First-principles data

With rVV10, we obtain for Sn2HfF8 (C2/m) an average layer spacing d_avg of 4.731 Å.

Calculations on a neutral copper antisite on the aluminum site in Heusler HfCu₂Al (Fm-3m, #225) (simulation box of 32 atoms) with PBEsol yield a N(E) within ~0.4 eV of EF of 0.275 states/eV per atom.

With r2SCAN+rVV10, we obtain for a (010)-oriented orthorhombic ordered Sc₀.₆In₀.₂Ga₀.₂N surface (Imm2, #44) (film thickness 9.0 Å) an EA of 2.87 eV.

Calculations on a (100)-oriented tetragonal CeCu₂Si₂ surface (I4/mmm, #139) (film thickness 6.0 Å) with LDA yield a vacuum work function of 4.20 eV.

Calculations on a (001)-oriented monoclinic Ca₂BiF surface (P2₁/c, #14) (film thickness 10.3 Å) with vdW-DF3-opt1 (remark: doubtful: it includes the strain energy of another functional's geometry) yield a surface energy of 0.43 J/m².

Calculations on a (110) film of Nb₃Au₂ (~10 Å thick, outermost Nb replaced by V) with PBEsol yield an average nearest-neighbor distance of 2.583 Å, a vertical distance between the top and bottom atoms of 7.187 Å and a nearest-neighbour distance from a substitution site to the rest of the slab of 2.487 Å.

With LDA, we obtain for a (110)-oriented cubic Sc₂RuIr surface (Fm-3m, #225) (film thickness 9.0 Å) a N(E) within ~0.2 eV of EF of 0.886 states/eV per atom.

Calculations on a (101)-oriented tetragonal Sr₂Sb₂Te surface (I4/mmm, #139) (film thickness 8.3 Å) with HSE06 yield an EA of 2.36 eV.

Calculations on orthorhombic ordered In₀.₈₇₅Al₀.₁₂₅P₀.₂₅As₀.₇₅ (Pmm2, #25) with CAM-B3LYP yield a computed maximum gap around the Fermi energy of 3.237 eV and a computed energy separation between the highest filled and lowest empty states of 3.237 eV.

Calculations on a neutral germanium antisite on the platinum site (5-fold site) in tetragonal La₂Pt₃InGe₄ (P-4m2, #115) (relative to the pure elements, supercell of 30 atoms) with optB88-vdW (remark: doubtful: it includes the strain energy of another functional's geometry) yield a formation energy of 2.18 eV.

Calculations on triclinic Zr₂PdS₆ (P-1, #2) with HSE06 yield a computed band gap Eg of 1.22 eV.

Calculations on Ir substituting for Zn in wurtzite-stannite Cu2ZnGeS4 (Pmn21) (1 in 4) with HSE06 yield a computed maximum gap around the Fermi energy of 0.886 eV, a computed energy separation between the highest filled and lowest empty states of 0.886 eV, a total spin moment ms of the cell of 1 Bohr magnetons and a highest spin magnetic moment among all atomic sites of 0.517 Bohr magnetons. In experiments on undoped Cu2ZnGeS4 (orthorhombic, Pmn21), the band gap is 2.2 eV.